DFT results

Compound	Symmetry	Theory	Calculated Eg (direct) [eV]
MgCd2S3	I-4m2	LDA	1.603